Computed values

IGZO [P2/m], native gallium interstitial (Ga_i), Ga and Zn ordered in rows, charge +2, spin 1/2, about Cs symmetry, nucleus: Zn with 5 O at 1.93 to 2.14 Å, 4.81 Å from the atom with the most spin, mean of 2 alike; PBEsol on HSE06 geometries (remark: this charge is never the stable one); net spin on the atom (in its Voronoi cell) 0.007 electrons